Simulation summary

[r2SCAN] Ca2LaIrO6 (P21/c): sizes of spin moments (with spin-orbit coupling, Ir) = 0.77 μB, sizes of spin moments (with spin-orbit coupling, O) = 0.09 μB, net spin moment (with spin-orbit coupling) = 1.79 μB per formula unit
[r2SCAN+U] Fr2PuCl6 (P-3m1): sizes of spin moments (with spin-orbit coupling, Pu) = 3.67 μB, net spin moment (with spin-orbit coupling) = 3.84 μB per formula unit